{"formula": "SnSi3", "sg": "Fmm2", "case": "-0.5% biaxial strain in the (001) plane", "xc": "DFT (r2SCAN)", "longest distance from Si to its first shell of neighbours [Å]": 2.623, "strain normal to the (001) plane [%]": 0.375}